Computed values

KLaZrNbO6 [F-43m], at 5 GPa
functional: DFT (PBEsol)
density of states within about 0.2 eV of the Fermi level: 0.233 states/eV per atom

Ta2VMn [P2/m], +2% (001) biaxial strain, out-of-plane dimension fixed
functional: vdW-DF-cx
density of states within about 0.2 eV of the Fermi level: 0.993 states/eV per atom
mean Fermi velocity: 3.712 10⁵ m/s
energy relative to the unstrained cell: 17.54 meV/atom
mean in-plane stress, positive in tension: 8.820 GPa

Re3Fe3Pd2 [Amm2]
functional: DFT (PBE)
density of states within about 0.2 eV of the Fermi level: 0.904 states/eV per atom
spin polarisation near the Fermi level: 16.51 %
largest spin moment on one atom: 2.004 μB

W2NbCN2 [Pm]
functional: DFT (PBE)
density of states within about 0.2 eV of the Fermi level: 0.356 states/eV per atom

Ag2Cl3 [R-3c], same cell size and shape as Ag2Br3
functional: GFN1-xTB (tight binding)
density of states within about 0.2 eV of the Fermi level: 1.397 states/eV per atom

AlBAs2 [P3m1]
functional: rVV10
density of states within about 0.2 eV of the Fermi level: 0.318 states/eV per atom

D022 NbPd3 [I4/mmm], (100) plane strained biaxially by -0.8%
functional: DFT (PBE)
density of states within about 0.2 eV of the Fermi level: 0.493 states/eV per atom
mean Fermi velocity: 4.427 10⁵ m/s
energy relative to the unstrained cell: 1.524 meV/atom
mean in-plane stress, positive in tension: -1.894 GPa

rock-salt titanium(IV) carbide
functional: PW91+SOC
density of states within about 0.2 eV of the Fermi level: 0.143 states/eV per atom

L12 PdAu3, +3% strain along the [001] axis, no transverse cell relaxation
functional: PBE+SOC
remark: doubtful
density of states within about 0.2 eV of the Fermi level: 0.348 states/eV per atom

Nb3Sn [Pm-3m], -1.5% biaxial strain in the (111) plane, other dimensions held
functional: DFT (PBE)
density of states within about 0.2 eV of the Fermi level: 0.999 states/eV per atom
energy relative to the unstrained cell: 11.28 meV/atom
mean in-plane stress, positive in tension: -6.061 GPa

HfTaNi6 [P-6m2], +2% biaxial strain in the (11-20) plane
functional: MS2
density of states within about 0.2 eV of the Fermi level: 0.472 states/eV per atom

CoNi3GeSi3 [Pm], +3% biaxial strain in the (010) plane
functional: WC
density of states within about 0.2 eV of the Fermi level: 0.318 states/eV per atom

rhombohedral elemental bismuth
functional: r²SCAN+rVV10
remark: doubtful
density of states within about 0.2 eV of the Fermi level: 0.058 states/eV per atom

TiMoIr3Co3 [P-4m2]
functional: DFT (PBEsol)
density of states within about 0.2 eV of the Fermi level: 0.679 states/eV per atom

SnMoS4 [P-3m1]
functional: rev-vdW-DF2
density of states within about 0.2 eV of the Fermi level: 0.237 states/eV per atom

YSc [P-6m2], (0001) plane strained biaxially by +1.2%
functional: DFT (PBEsol)
density of states within about 0.2 eV of the Fermi level: 1.932 states/eV per atom
energy relative to the unstrained cell: 2.193 meV/atom
mean in-plane stress, positive in tension: 1.219 GPa

Mn2STe [R3m], +1.5% shear strain between [0001] and [11-20]
functional: DFT (PBE)
density of states within about 0.2 eV of the Fermi level: 0.533 states/eV per atom
mean Fermi velocity: 1.782 10⁵ m/s
spin polarisation near the Fermi level: -48.71 %
largest spin moment on one atom: 4.346 μB
energy relative to the unstrained cell: 0.145 meV/atom
shear stress: 0.164 GPa

TaSiC2 [P3m1]
functional: DFT (PBE)
density of states within about 0.2 eV of the Fermi level: 0.491 states/eV per atom
mean Fermi velocity: 3.250 10⁵ m/s

Nb2AsP [Imm2], -0.75% biaxial strain in the (001) plane
functional: WC
density of states within about 0.2 eV of the Fermi level: 0.182 states/eV per atom

PdIrGe [P6_3/mmc]
functional: DFT-LDA
density of states within about 0.2 eV of the Fermi level: 0.551 states/eV per atom

Nb3Cr2N5 [C2/m]
functional: DFT (PBE)
density of states within about 0.2 eV of the Fermi level: 0.476 states/eV per atom
spin polarisation near the Fermi level: 18.21 %
largest spin moment on one atom: 2.175 μB

Heusler MnCo2Si [Fm-3m]
functional: PW91
density of states within about 0.2 eV of the Fermi level: 0.294 states/eV per atom
mean Fermi velocity: 5.310 10⁵ m/s
spin polarisation near the Fermi level: 99.79 %
largest spin moment on one atom: 3.051 μB
measured: ordered moment 3.6 μB (L21, for Mn)

Pb2SnHgTe4 [P4/mmm], +4.5% (110) biaxial strain, out-of-plane dimension fixed
functional: DFT (PBEsol)
density of states within about 0.2 eV of the Fermi level: 0.351 states/eV per atom
energy relative to the unstrained cell: 39.05 meV/atom
mean in-plane stress, positive in tension: 3.756 GPa

InAsSTe2, sheet
functional: DFT-LDA
density of states within about 0.2 eV of the Fermi level: 0.161 states/eV per atom